Task: estimate the HSE06 result for the C$_{N}$-V$_{N}$ complex in β-silicon nitride (charge -1, spin 1/2, on the N site with 3 Si at a mean 1.73 Å and the N site with 3 Si at a mean 1.74 Å, about Cs symmetry, nucleus: N with 3 Si at 1.72 to 1.77 Å, 4.22 Å from the atom with the most spin, mean of 2 alike).
Answer: smallest-magnitude principal value of the ¹⁴N hyperfine tensor 7.31 MHz, intermediate-magnitude principal value of the ¹⁴N hyperfine tensor 7.36 MHz, ¹⁴N hyperfine A-tensor eigenvalue with the largest absolute value 11.0 MHz and core spin-polarisation contribution to the ¹⁴N Fermi contact term -0.97 MHz